clean Ru(0001) surface versus an a-HfO₂ surface with 6.7 OH groups per nm², initial uptake of tetrakis(dimethylamido)hafnium after the inhibitor 3-hexyne (100 Pa; a layer with a one-molecule gap in each cell wherever it stays), precursor gas at 10 Pa by transition-state theory on optB88-vdW//r²SCAN+rVV10 (no better than guessing on published processes) (remark: r2SCAN+rVV10 missed its lab check on sticking probabilities; first steps on ideal surfaces, not a film's selectivity; one patch of a glass that a learned potential made; this approach missed its lab check on selectivity; uptake on Ru(0001) is rough) → log10 of the ratio of the uptake rate on Ru(0001) to that on HfO₂ at 150 °C -12.5, log10 of the ratio of the uptake rate on Ru(0001) to that on HfO₂ at 250 °C -12.1, log10 of the ratio of the uptake rate on Ru(0001) to that on HfO₂ at 350 °C -11.8